Computed values

Compound & Symmetry & Case & Functional & Remark & Result \\
\hline
SrIrCoO6 & P312 & (11-20) surface, 7.6 Å film & DFT (LDA) & doubtful: it includes the strain energy of another functional's geometry & γ$_{surf}$ 1.4 J/m2 \\
Ti2Ir9Ni & P4/mmm & - & DFT-HSE06 & - & DOS near E$_F$ (about ±0.4 eV) 0.643 states/eV per atom \\
MgPtPd$_2$ & #123 & - & HLE17 & - & DOS near E$_F$ (about ±0.4 eV) 0.680 states/eV per atom \\
Pd$_6$Cu$_5$Ge & #65 & - & DFT-r2SCAN & - & atomic volume 13 Å³/atom \\
HfZrRuRh & F-43m & - & DFT-r2SCAN & - & unit-cell edge length a 6.508 angstrom \\
BaPt2Au3 & P6/mmm & neutral Pt vacancy, 36-atom cell, from the pure elements & rMS-RPBEl & doubtful: it includes the strain energy of another functional's geometry & defect formation energy 0.3 eV \\
CoSb2O3Br2 & P-1 & sheet, 2 layers & r2SCAN+rVV10 & not the ground state & energy of cleavage 0.3 J/m2 \\
SmVO4 & I41/a & (001) surface, 11.3 Å film & DFT-PBEsol & - & DOS near E$_F$ (about ±0.2 eV) 1.252 states/eV per atom; spin polarisation in the vicinity of the Fermi level 100 %; maximum site-projected spin moment 4.943 μB \\
Nb$_4$VN$_5$ & #187 & - & DFT-PBEsol & - & DOS near E$_F$ (about ±0.4 eV) 0.183 states/eV per atom \\
lithium metaantimonate (LiSbO$_3$) & #167 & - & DFT-HSE06 & - & unit-cell edge length a 5.141 angstrom; lattice constant c 13.47 angstrom; mass per unit volume 5.709 g/cm³; mean NN distance 1.924 angstrom; separation of the closest pair of atoms 1.912 angstrom \\
InAu3Sn & Pmmn & (100) surface, 7.4 Å film & DFT (LDA) & doubtful: it includes the strain energy of another functional's geometry & γ$_{surf}$ 0.8 J/m2 \\
Pt$_4$In$_7$Fe & #71 & two solute atoms near each other & DFT-HSE06 & - & DOS near E$_F$ (about ±0.4 eV) 0.343 states/eV per atom; spin polarisation in the vicinity of the Fermi level -11.32 %; net spin magnetic moment per cell 7.236 μB; maximum site-projected spin moment 3.624 μB \\
Hg3ZnS2Se2 & Cmm2 & neutral Zn vacancy, 32-atom cell, from the pure elements & SevenNet-l3i5 (machine-learned potential) & - & defect formation energy 2.3 eV \\
In$_3$AlAs$_4$ & #8 & neutral antisite In on the As sublattice (InAs) (site 4 of 8), 48-atom supercell & DFT-r2SCAN & - & average nearest-neighbor outward relaxation at the defect site 0.122 angstrom; largest displacement of a host atom 0.227 angstrom \\
W$_3$MoCu$_2$Al$_{10}$ & #123 & substitutional Ge impurity at the Al site (GeAl) (next to 6 Al, 2 Cu, 1 Mo and 3 W), 1 out of 20 & DFT-r2SCAN & - & DOS near E$_F$ (about ±0.4 eV) 0.191 states/eV per atom \\
Ir$_4$Rh$_5$Ni(110) surface & #123 & t$_{film}$ = 7.6 Å & DFT-HSE06 & - & DOS near E$_F$ (about ±0.2 eV) 0.638 states/eV per atom; spin polarisation in the vicinity of the Fermi level -14.73 %; maximum site-projected spin moment 1.357 μB \\
WZnAl2 & I-4m2 & (100) surface, 3.7 Å film & DFT-HSE06 & doubtful: it includes the strain energy of another functional's geometry & γ$_{surf}$ 2.3 J/m2 \\
Cu$_2$ZrSSeTe & #2 & neutral antisite Se on the Cu sublattice (SeCu) (next to 1 Cu, 2 S, 2 Se and 2 Zr), 24-atom supercell & rVV10 & doubtful: the moment doesn't fit the electron count, so bands are partly filled on this k-mesh & net spin magnetic moment per cell 0.622 μB; maximum site-projected spin moment 0.160 μB \\
titanium(II) oxide (TiO) & #189 & substitutional Fe impurity at the Ti site (FeTi) (6-fold site), 1 out of 18 & DFT-r2SCAN & - & energy of substitution 3.5 eV \\
Ti7Ni3 & P63mc & (10-10) surface, 13.5 Å film & r2SCAN+rVV10 & - & γ$_{surf}$ 2.3 J/m2 \\
MgZr$_3$Pt$_2$PdIn$_2$ & #38 & - & DFT-HSE06 & doubtful: it includes the strain energy of another functional's geometry & E$_{form}$ -0.9 eV per atom \\
HfPtCd & #11 & - & DFT-r2SCAN & - & DOS near E$_F$ (about ±0.4 eV) 0.441 states/eV per atom \\
Sr$_3$MgIn$_2$ & #123 & - & PET-OMat-S (machine-learned potential) & doubtful: it relaxed to a cell whose proportions differ from the given one's by over 8% & polycrystalline shear modulus in the Voigt-Reuss-Hill approximation 17.80 GPa; polycrystalline Young's modulus (Hill) 43.45 GPa; stiffness matrix element C11 41.90 GPa; stiffness matrix element C12 17.63 GPa; stiffness matrix element C13 18.64 GPa; stiffness matrix element C33 39.29 GPa \\
Co$_4$PtNi$_2$(11$\bar{2}$0) surface & #160 & t$_{film}$ = 3.8 Å & EAM (force field) & - & γ$_{surf}$ 2.4 J/m2 \\